Computed values

formula  symmetry  system  method  surface energy γ [J/m²]
rhombohedral Mo<sub>2</sub>W<sub>3</sub>Nb<sub>2</sub>  R-3m  (0001) slab  r2SCAN  3.35
Li2CuO2  Immm  (010) surface  r2SCAN  0.72